Calculated properties

## Be/Si co-substituted wurtzite GaN with cation-site fractions of 4.17% Be and 4.17% Si, zero stress, one Ga₄₄Be₂Si₂N₄₈ SQS supercell, best unconstrained minimum-energy path found for switching 48 f.u.
HSE06 on r2SCAN+rVV10 geometries results
remark: not checked against measurements
polarisation switching barrier: 108.2 meV per formula unit

## hydrogen loss from adsorbed CH₃CH₂I (CH₃CH₂I* → CH₃CHI* + H*) on the Rh(111) slab carrying 1.9 preadsorbed C5H4Me groups per nm², 1.57 nm² surface supercell
harmonic transition-state theory on RPBE//rev-vdW-DF2 results
remark: only an estimate, as no saddle converged; further bonds break past the saddle; the reactant is unbound in this method, so this means little
log10 of the forward rate coefficient in s⁻¹ at 200 °C: 2.4
log10 of the forward rate coefficient in s⁻¹ at 300 °C: 4.1
log10 of the forward rate coefficient in s⁻¹ at 400 °C: 5.3

## surface-chlorinated monoclinic HfO₂(1̄11) (Cl coverage: 9.2 atoms/nm²), reaction Hf(NH2)2* + Cl* + NH3(g) → Hf(NH2)3* + HCl(g) at a top Hf atom (originally bonded to 4 O and 3 Cl), surface unit cell of 1.31 nm²
r2SCAN+rVV10 results
remark: not checked against measurements; includes the strain of a crowded layer; may include a rearrangement of the surface
ligand uptake energy (negative = exothermic): 0.30 eV

## V_O + 2H defect close to the a-HfO₂/1L-WS₂ interface, d_int = 1.1 Å (in a-HfO₂, from interface #1)
r2SCAN+rVV10 results
remark: one site in one model; the defect moves or rebonds away from this site; a lower structure may be missing; the passivant doesn't stay bonded at the defect; not checked against measurements
binding energy (positive if bound) relative to 2 separate atoms of interstitial H 5.6 Å into the amorphous HfO2 (Fermi level at the VBM of monolayer WS2): -1.05 eV
binding energy (positive if bound) relative to 2 separate atoms of interstitial H 5.6 Å into the amorphous HfO2 (Fermi level at mid-gap of monolayer WS2): -1.05 eV

## cubic carbon (C) in Fd3̄m, substitutional Zn, q = -1, S = 1/2, approximately C_3v symmetry
hybrid DFT (HSE06) results
spin population summed over all C atoms: 0.86 electrons
spin population summed over all Zn atoms: 0.13 electrons

## surface reaction CH₃OH(ads) → CH₃(ads) + OH(ads) on C₆H₆-covered Mo(110) (1.7 C₆H₆ per nm²), 1.75 nm² surface supercell
harmonic transition-state theory on RPBE//rev-vdW-DF2 results
remark: the program warned about an electronic state
log10 of the forward rate coefficient in s⁻¹ at 200 °C: 4.6
log10 of the forward rate coefficient in s⁻¹ at 300 °C: 6.2
log10 of the forward rate coefficient in s⁻¹ at 400 °C: 7.4
300 °C reverse rate constant per site at unit coverages, log10(k/s⁻¹): -6.8

## rhombohedral perovskite lanthanum aluminate, Ta on the La site
DFT (r2SCAN) results
remark: the spin is unsure
μ_Ta in the PAW sphere at defect charge state q = -1: 0.73 Bohr magnetons

## zinc oxide (ZnO), vacancy on the O sublattice complexed with Ag on the Zn site, lowest-energy structure taken separately for each charge
DD-r2SCAN results
remark: not checked against measurements
lowest principal elastic dipole moment at charge +1 and EF = Ev (positive sign: defect expands the lattice): 10.0 eV
intermediate principal component of the defect elastic dipole in charge state +1, Fermi energy at the valence-band maximum, positive for a defect that expands the host: 11.9 eV
maximum eigenvalue of the elastic dipole tensor Pij for q = +1 and EF = E_VBM (positive = expansive): 12.6 eV

## SiHCl₂ on NiSi(111) with mixed Ni/Si termination and a Me-amd precoverage of 1.9 per nm², 1.54 nm² cell, Me-amd: N,N'-dimethylacetamidinate
RPBE//rev-vdW-DF2 results
remark: the same calculation in rev-vdW-DF2 missed its lab check on clean surfaces; the layer rearranges into a higher form than its reference, and a lower one may exist; the search may have missed a lower arrangement of the layer; the clean surface's cell may differ in width
shift in adsorption energy vs. the clean surface (positive if weaker): -0.34 eV

## amorphous In-Ga mixed oxide with a molar In-to-Ga ratio of 1:2, O atom (bonded to 3 Ga at 1.84 to 1.96 Å), defect-free, melt-quenched sample 6
r2SCAN with semicore states results
remark: such values missed their lab check; a learned potential made the glass
C_Q (e²qQ/h) of ¹⁷O: 6.04 MHz

## α-alumina, La on the Al site complexed with La on the Al site, charge +1, spin 1/2, about C1 symmetry, nucleus: O with 3 Al at 1.87 to 1.97 Å and 1 La at 2.64 Å, with the most spin
hybrid DFT (HSE06) results
smallest-magnitude principal value of the ¹⁷O hyperfine tensor: 23.3 MHz
intermediate-magnitude principal value of the ¹⁷O hyperfine tensor: 23.5 MHz
¹⁷O principal hyperfine coupling constant (largest in magnitude): -219 MHz
core-polarisation term of the isotropic ¹⁷O HFCC: 68.2 MHz

## gallium nitride (GaN), Li on the Ga site, charge q = 0, 2S = 2
hybrid DFT (HSE06) results
remark: from a small supercell, whose images affect the defect strongly; rough, as its distortion may be an artifact of one k-point
distance between Li and its 4th closest N neighbour: 2.29 angstrom
bond-stretching force constant k between Li and its 4th closest N atom: 0.0 eV/Å²

## a-InGaZnO (In:Ga:Zn = 5:1:6), O atom (bonded to 2 In and 1 Zn; 2.89 Å from the defect) at an O vacancy with one H 2.7 Å away (charge -1; as H on metal; the missing O was bonded to 1 In, 1 Ga and 1 Zn; the metals nearest to the vacant site are Ga at 1.6 Å, Zn at 1.7 Å, In at 2.3 Å, Zn at 3.2 Å and Zn at 3.7 Å)
HSE06 on r2SCAN geometries results
remark: such values missed their lab check; a learned potential made the glass; it may ionize in a larger cell; metals trap two of the electrons, and in HSE06 such forms are almost never as stable as charge +1
C_Q (e²qQ/h) of ¹⁷O: 5.11 MHz

## rhombohedral yttrium oxyfluoride, Pt on the Y site
DD-RSH-CAM results
remark: spin-orbit coupling matters here, and is left out; less sure for a partly filled d or f shell; a charge may not be stable; the host's gap may be too wide
(2-/3-) thermodynamic transition level above the valence band edge: 5.93 eV
(2-/3-) thermodynamic transition level below the conduction band edge: 2.60 eV

## migration of the complex of substitutional Nb and a vacancy on Ni sites along the Σ3 (112) symmetric tilt grain boundary about [11̄0] in CsCl-structured NiAl
RPBE results
remark: not checked against measurements; a path might leave an antisite behind; a lower path may exist
diffusion barrier along [111̄]: 2.79 eV

## 4H-silicon carbide, Cl on the C site complexed with As on the Si site, on the C h site and the Si h site, net spin polarization 1 μB in the +1 charge state and 0 μB in the 0 charge state
HISS + one-dimensional multiphonon theory with HSE06 coupling results
remark: depends on the cell's size; near or past the s-wave limit, so it only shows fast capture; such values missed their lab check badly, and real capture can be far faster
direct multiphonon electron capture cross-section at room temperature, charge state +1: 1.4e-13 cm²

## Ag atom inserted into amorphous TiO₂, +2 charge state, Fermi level at the middle of the gap, averaged over supercells using the most stable site in each
DFT (r2SCAN) results
remark: not checked against measurements; a learned potential made the glass; charge or spin leaves the guest in some cells
dissolution energy relative to bulk Ag: 0.59 eV
solution energy relative to an isolated Ag atom: -2.28 eV

## reaction AlH(Cp)* → AlH* + (Cp)* on Al/Ir-terminated IrAl(110)
harmonic transition-state theory on RPBE//rev-vdW-DF2 results
remark: an adsorbate's ring lies on the surface, and has nearly left its metal; only an estimate, as no saddle converged
log10 of the forward rate coefficient in s⁻¹ at 200 °C: 5.9
log10 of the forward rate coefficient in s⁻¹ at 300 °C: 7.3
log10 of the forward rate coefficient in s⁻¹ at 400 °C: 8.2

## adsorbate-free TiC(100), ordered monolayer of the carboxylic acid C5H10O2 (R-COOH → RCOO* + ½ H2, R = butyl)
r2SCAN+rVV10 on rev-vdW-DF2 geometries results
remark: this kind of calculation missed its lab check
surface density that minimises the energy per adsorbed molecule (3.57, 4.29 and 5.36 compared): 3.57 molecules/nm²

## SiCl₂* → SiCl* + Cl* on Si-terminated Mo₃Si(110) with 14.8 Si/nm² preadsorbed, 1.35 nm² surface supercell
r2SCAN+rVV10//rev-vdW-DF2 results
remark: the same calculation in rev-vdW-DF2 missed its lab check on clean surfaces' barriers; the surface itself rearranges; the layer rearranges into a higher form than its reference, and a lower one may exist; the layer has a lower arrangement that the search missed
reverse reaction barrier with respect to separately adsorbed products: 0.44 eV

## aqueous [PdI(H2O)3]⁺, square planar, singlet
B3LYP-D4/C-PCM with 12 explicit outer waters results
Pd–I bond length (avg.): 2.623 angstrom
average palladium–water bond length: 2.069 angstrom
number of solute–outer water hydrogen bonds with the solute as donor: 6
number of HOH···solute hydrogen bonds from the outer waters: 4

## interstitial Ir atom in a-SiOₓ (x = 1.75), in charge state 0, mean value across supercells
PBEsol on r2SCAN geometries results
remark: not checked against measurements; the glass is a bond-switching model
migration barrier over 10 Å from the lowest-energy site: 2.73 eV

## near-interface H interstitial in Si₂N₂O/Si(001), 1.3 Å into the Si from interface 2, bonded to 2 Si at charge +1 and to 1 Si at charge -1, EF at the Si VBM, vs. H₂ molecules
hybrid DFT (HSE06) results
remark: one site in one model; not checked against measurements
formation energy (q = +1): 0.19 eV
formation energy (q = 0): 1.05 eV
formation energy (q = -1): 2.01 eV

## reaction 1/2 [CoCl2]2(g) + 1/3 B2H6(g) → Co(s) + 2/3 BCl3(g) + H2(g)
ωB97M(2) with measured sublimation enthalpies results
remark: the same calculation in ωB97M-V missed its lab check
ΔH_rxn(298 K): -1.10 eV

## wurtzite Al₀.₆₇Sc₀.₃₃N(0001) capacitor with short-circuited Mo(110) electrodes, 8 cation planes thick, ordered alloy with zigzag chains of the rarer cation, bcc Mo strained to fit the film, abrupt single-domain model, with 1/3 N added for each outermost cation at its top interface, at the bottom electrode
r2SCAN+rVV10 results
remark: this method missed its lab check; an electrode reconstructed; includes any change in the interface's bonding
ferroelectric modulation of the electron barrier height (polarisation away from minus towards the electrode): -0.38 eV
λ_eff of the electrode/film interface: -0.015 angstrom

## Ru(0001) with a quarter monolayer of atomic oxygen adsorbed at hcp hollows in a (2×2) arrangement, Cl atom (in Cl3Si; bonded to Si; Cl-Si 2.02 Å) of the adsorbed product of the step Si2Cl6 → SiCl3* + SiCl3* (SiCl3 = trichlorosilyl), surface coverage 0.99 nm⁻²
PBEsol ΔSCF on r2SCAN+rVV10 geometries results
remark: its lab check passed, but had no case like this; the product may have lower forms
Cl 2p3/2 core-level binding energy relative to EF (calibrated against one experimental peak): 200.09 eV

## freestanding ZrO₂ membrane with (111) faces and 6 cation layers, derived from the polar oIII polymorph (Pca2_1), polarization along c, 1 OH⁻ added on the face P points toward and 1 H⁺ on the face it points away from, 2 Y replacing Zr with 1 O vacancy per 46 Å² cell, dopants in the middle of the film
LDA on r2SCAN+rVV10 geometries results
remark: not checked against measurements
E_sol vs. Y₂O₃ (bixbyite, consumed) and ZrO₂ (monoclinic, released): 0.129 eV per Y

## In on a Cu site at the Σ5 (310)[001] symmetric tilt grain boundary of θ-phase CuAl₂, lowest-energy site, one solute atom per 0.91 nm²
DFT (r2SCAN) results
nearest Cu neighbor distance of the In solute: 2.43 angstrom
nearest Al neighbor distance of the In solute: 2.65 angstrom
Bader partial charge of the In impurity atom: -0.73 e
V_Voronoi of the In solute: 16.5 Å^3

## cubic boron nitride, Zn on the B site, charge +1, spin 1, about C3v symmetry, nucleus: B with 4 N at 1.54 to 1.57 Å, 1.54 Å from the atom with the most spin, mean of 6 alike
hybrid DFT (HSE06) results
remark: in a test radical the isotropic part was over 25% off the all-electron value
smallest-magnitude ¹¹B A-tensor principal component: -5.26 MHz
middle ¹¹B hyperfine tensor eigenvalue (ordered by magnitude): -7.32 MHz
boron-11 HFC principal value (largest in magnitude): -8.41 MHz
part of the ¹¹B hyperfine constant a_iso due to core-electron spin polarization: 0.12 MHz

## the aqueous cleavage of the Si-O bond of Si(OH)3-OAl(OH)2(H2O) (a cluster model of a silicate of Al) by H3PO4, 3 further explicit waters, etchant at 1 mol/L, associative path
LC-ωPBE-D3(BJ)/SMD//B3LYP-D4 results
remark: this method missed its lab check; the metal has fewer neighbors than in many solids, so may react far more easily than its film; the metal may hold too few waters; forms with a further bridge, which can be much lower, were left out
activation free energy at 25 °C (largest rise from the reactants or any earlier minimum): 64.5 kJ/mol
log10 of the Eyring rate constant per bond (s⁻¹) at 25 °C and 1 M etchant: 1.5

## bare α-quartz SiO2(0001), closed by siloxane bridges, etch step (*O)SiF3 + HF(g) → *OH + SiF4(g) (HF breaking the last Si-O back bond; once the site has reacted with 3 HF), 1.44 nm² cell
transition-state theory on rev-vdW-DF2//r2SCAN+rVV10 results
remark: r2SCAN+rVV10 missed its lab check on barriers
log base 10 of the number of barrier crossings per second per open site from the gas at 25 °C and 1 Torr: -8.5
log base 10 of the number of barrier crossings per second per open site from the gas at 250 °C and 1 Torr: -4.0
log base 10 of the number of barrier crossings per second per open site from the gas at 600 °C and 1 Torr: -1.5
log10 of the rate constant in s⁻¹ for reaction from the adsorbed state at 25 °C: -1.4
log10 of the rate constant in s⁻¹ for reaction from the adsorbed state at 250 °C: 4.4

## bare m-WO₃(001) with adsorbed O₂, associative (non-dissociative) adsorption at 0.92 nm⁻²
r2SCAN+rVV10 results
minimum O-W distance between adsorbate O and surface W: 2.72 angstrom
largest Δr(O–O) upon adsorption: 0.000 angstrom